Q: What does r2SCAN give for Hf2CrAl (space group P4/mmm)?
A: The N_5d(EF) of Hf in states/(eV·Hf atom) is 0.44, the N_3d(EF) of Cr in states/(eV·Cr atom) is 1.25 and the N_3p(EF) of Al in states/(eV·Al atom) is 0.18.

Q: What does r2SCAN give for Zr2TiBi (space group P4/mmm)?
A: The magnitude of the Ti spin magnetic moment with spin-orbit coupling is 1.56 μ_B.